Calculated properties

Within rev-vdW-DF2, one Rh-for-Si substitution 4.4 Å deep in C54-type TiSi2(111) with Si termination (lattice parameters a < b < c) (remark: the clean surface is partly reconstructed) is found to have a height of Rh above the clean surface's top atoms of -3.99 Å, a displacement of Rh from the lattice site of 0.49 Å, a distance from Rh to the nearest Si of 2.40 Å, a distance from Rh to the nearest Ti of 2.58 Å, a Bader charge of Rh of -1.12 e and a largest displacement of a host atom of 0.29 Å.
Within rev-vdW-DF2, Al/Ir-terminated IrAl(110) with one Al atom 4.4 Å below the surface replaced by Rh is found to have a height of Rh above the clean surface's top atoms of -4.38 Å, a displacement of Rh from the lattice site of 0.02 Å, a distance from Rh to the nearest Ir of 2.61 Å, a distance from Rh to the nearest Al of 2.96 Å, a Bader charge of Rh of -0.10 e and a largest displacement of a host atom of 0.08 Å.